## MoWS3Se [P3m1, trigonal], Mo-site Re (Re(Mo)), 1 out of 4
PET-OMat-S (machine-learned potential) results
remark: doubtful: it includes the strain energy of another functional's geometry
energy of substitution: 1.36 eV

## GST124 [R3m, rhombohedral], Ge-site Al (Al(Ge)), 1 out of 4
DFT-PBE results
remark: doubtful: it includes the strain energy of another functional's geometry
energy of substitution: -0.19 eV

## Ti2WHfO8 [Pm, monoclinic], Ti-site Ta (Ta(Ti)) (site 1 of 2), 1 out of 8
DFT (LDA) results
remark: doubtful: it includes the strain energy of another functional's geometry
energy of substitution: 0.97 eV

## NbTaC [P3m1, trigonal], Nb-site Hf (Hf(Nb)), 1 out of 9
DFT-r2SCAN results
energy of substitution: -0.25 eV